Task: estimate the DFT (PBEsol) result for Sc3S4 (I4/mmm) (-0.8% biaxial strain in the (100) plane).
Answer: electrical resistivity at 300 K 21 μΩ·cm

Q: What does DFT (PBEsol) give for rock-salt TaC (Fm-3m) (+1.6% biaxial strain in the (110) plane, other dimensions held)?
A: The electrical resistivity at 300 K is 18 μΩ·cm.
Experimentally, unstrained TaC (fcc, Fm-3m) has a resistivity of 30 μΩ cm (pyrolytic deposit).

Task: estimate the r2SCAN meta-GGA result for CoNi3Si8 (Pm-3m) (-0.75% uniaxial strain along [110]).
Answer: electrical resistivity at 300 K 8 μΩ·cm

Q: What does r2SCAN meta-GGA give for BaLaRh2Ge2 (P4mm)?
A: The electrical resistivity at 300 K is 77 μΩ·cm.